compound, system, functional, remark, result
unsupported (100) nanosheet comprising 5 cationic layers of m-ZrO2 (P21/c), bare surfaces, r2SCAN+rVV10, not checked against measurements, spacing between cation layers 1 and 2 (counted from the face with the higher vacuum level) 2.212 Å; spacing between cation layers 2 and 3 (counted from the face with the higher vacuum level) 2.808 Å; spacing between cation layers 3 and 4 (counted from the face with the higher vacuum level) 2.225 Å; spacing between cation layers 4 and 5 (counted from the face with the higher vacuum level) 2.754 Å
"slab model of the orthorhombic Pca21 HfO2 (001) surface (free-standing, 6 cation layers)", "polar axis: c, biaxial strain: -3%, adsorbates per 25 Å² cell: 1 OH⁻ (positive face) + 1 H⁺ (negative face)", r2SCAN+rVV10, not checked against measurements, spacing between cation layers 1 and 2 (counted from the polarization's positive face) 2.499 Å; spacing between cation layers 2 and 3 (counted from the polarization's positive face) 2.569 Å; spacing between cation layers 3 and 4 (counted from the polarization's positive face) 2.567 Å; spacing between cation layers 4 and 5 (counted from the polarization's positive face) 2.581 Å; spacing between cation layers 5 and 6 (counted from the polarization's positive face) 2.556 Å